Simulation summary

Task: estimate the MACE-MPA-0 (machine-learned potential) result for Ti$_{4}$Mo$_{3}$Cu (space group Pmmm, orthorhombic).
Answer: atomic volume 16 Å³/atom

Task: estimate the MACE-MPA-0 (machine-learned potential) result for Na2CdSnSe2S2 (space group C2).
Answer: atomic volume 30 Å³/atom

Q: What does PET-OMAD-S (machine-learned potential) give for Al2CO (space group P-4m2)?
A: The atomic volume is 11 Å³/atom.

Task: estimate the r2SCAN result for PtRh$_{2}$Ga (space group Cmmm, orthorhombic).
Answer: atomic volume 14 Å³/atom

Task: estimate the PBEsol result for Ca3EuSn8 (space group P-3m1).
Answer: atomic volume 29 Å³/atom

Q: What does r2SCAN give for Na$_{2}$TaBiO$_{6}$ (space group R3, rhombohedral)?
A: The atomic volume is 12 Å³/atom.

Task: estimate the PBEsol result for In2AsSb (space group C2/m).
Answer: atomic volume 25 Å³/atom

Task: estimate the OFR2 result for TaNbWMo (space group I4/mmm, tetragonal).
Answer: atomic volume 17 Å³/atom